Simulation summary

Fe₂YGeP (space group I4mm, tetragonal) by PBEsol → mean density of states in a window of roughly ±0.2 eV centred on E_F 0.617 states/eV per atom, G_VRH 100.1 GPa, aggregate Young's modulus Y (VRH) 247.9 GPa, stiffness matrix element C11 295.7 GPa, stiffness matrix element C12 103.6 GPa, stiffness matrix element C13 99.72 GPa
ZnPd₂Y₃ (space group P3̄m1, trigonal), neutral Y vacancy (next to 7 Pd, 6 Y and 1 Zn), 36-atom simulation cell, with respect to the elemental phases by r2SCAN → formation energy 1.11 eV
Al₅Cu₂, film with its surfaces parallel to the (101) planes, thickness ≈ 8 Å, Pt substituted for the outermost Cu by r2SCAN → work function 4.33 eV
TcTl₂Cl₆ (space group Fm3̄m, cubic), neutral Tc-on-Tl antisite defect, 36-atom simulation cell, with respect to the elemental phases by PBEsol (remark: doubtful: the cell's symmetry or starting geometry may have kept it from a lower structure) → formation energy 6.77 eV